According to r2SCAN meta-GGA, the iron cobalt rhodium arsenide FeCo₃Rh₄As₈ in No. 8 has a V/N of 14 Å³/atom.
According to r2SCAN meta-GGA, lanthanum substituting for barium in barium platinum gallium antimonide Ba₂Pt₄Ga₃Sb in No. 21 (1/6 substitution) has a substitutional energy of -0.8 eV.
According to r2SCAN meta-GGA, the (110) surface of Sc2CoIn in P4/mmm (8.9 Å film) has a surface energy per unit area of 1.4 J/m2.
According to r²SCAN+rVV10, a sheet of ScOCl in Pmmn (1 layer) has an average electron effective mass of 1.25 m_e.